Calculated properties

SrTeF6 (No. 12), (100) surface, 4.5 Å film by TASK → VBM depth below vacuum 6.54 eV
Sr2Cu2ZrSe5 (C2/m), neutral Se interstitial, 30-atom cell by r2SCAN50 → theoretical max. energy gap near E_F 3.418 eV, theoretical E_LUMO − E_HOMO 3.418 eV
Ti2V2Ir (No. 139), (110) surface, 6.4 Å film by DFT-PBEsol → work function φ 4.50 eV
CoCuAl3 (R3m), (11-20) surface, 5.5 Å film by DFT-PBEsol → density of states N(E) averaged over approximately E_F ± 0.2 eV 0.716 states/eV per atom, electron spin polarization in an energy window around E_F -39.57 %, max. atomic spin moment m_s 1.488 μ_B
In4AlP4Sb (No. 44) by PET-OMat-S (machine-learned potential) (remark: without LO-TO splitting) → highest-frequency Γ mode without LO–TO splitting 379 cm-1
MgV2Ir3 (No. 123) by SevenNet-0 (machine-learned potential) → atomic volume 14.6 Å³ per atom
V2RhPd2 (I4/mmm), (001) surface, 9.4 Å film by vdW-DF3-opt1 → γ_surf 1.55 J/m^2
RuNiCu8Al2 (No. 156), neutral Vac_Al (next to 8 Cu), 36-atom cell, from the pure elements by DFT-PBEsol (remark: doubtful) → ΔE_f 1.48 eV